Computed values

At the rev-vdW-DF2 level, cyclo[C(CH3)CH2CH2CHCH]* on Ru(0001) shows a net atoms-in-molecules (AIM) charge of the adsorbate of -0.33 e, a work function change upon adsorption at one adsorbate per 1.02 nm² of -1.01 eV and an ω_max of the adsorbate (harmonic) of 3027 cm^-1. According to r2SCAN+rVV10, atomic F adsorbed on hydroxylated α-Al2O3(0001), with 5.1 terminal OH and 5.1 bridging OH per nm² (adsorbate loading of 0.73 per nm²) (remark: the gap nearly closes, so it's sensitive to the cell and method; a bond of the surface opens) has a net QTAIM charge of the adsorbate of -0.88 e, a VL shift upon adsorption of -0.25 eV and an unsigned net spin moment of the adsorbate by Hirshfeld population analysis of 0.00 μB.